First-principles data

CoInSn in F-43m, no. 216 | DFT (r2SCAN) | nearest neighbours (Co–In) 2.67 Å | nearest neighbours (Co–Sn) 2.67 Å